First-principles data

r2SCAN gives substitutional copper on the aluminum site (Cu_Al) in cubic AlSc (No. 221) (remark: not checked against measurements) a heat of solution of copper (references: bulk Cu and bulk Al) of 0.40 eV.